| crystal | space group | system | theory | result |
|---|---|---|---|---|
| Li2MgCl2Br2 | Cmmm | - | r2SCAN meta-GGA | theoretical min. direct gap 5.859 eV |
| ZnSr$_{2}$O$_{2}$Br$_{2}$ | C2/m | +0.5% isotropic strain within the (100) plane | r2SCAN meta-GGA | theoretical E$_{g}$ 4.24 eV |
| Al$_{2}$Cu$_{2}$SeS$_{3}$ | Pm | - | r2SCAN meta-GGA | volume 24.4 Å³ per atom |
| SbSeO | I4/mmm | lattice parameters set to SbSO values | r2SCAN meta-GGA | lowest ω$_{opt}$(Γ) (< 0 if imaginary) -66.29 cm⁻¹ |